{"formula": "Sr3Ca2O5", "sg": "C2/m", "xc": "DFT-r2SCAN", "formation energy per atom [eV/atom]": -3.04}
{"formula": "Fe3B2", "sg": "P4/mbm", "xc": "DFT-r2SCAN", "calculated bandgap [eV]": 0.00}
{"formula": "BCo4La", "sg": "P6/mmm, #191", "case": "compare: mixture", "xc": "DFT-PBEsol", "volume calculated with the PBEsol functional [Å^3/atom]": 12.44, "formation energy calculated with the PBEsol functional [eV/atom]": -0.220, "highest PBEsol on-site magnetic moment [μ_B]": 1.59}
{"formula": "CsSe3V3", "sg": "P2_1/m, #11", "xc": "r2SCAN+rVV10", "mean atomic volume [Å^3/atom]": 24.6}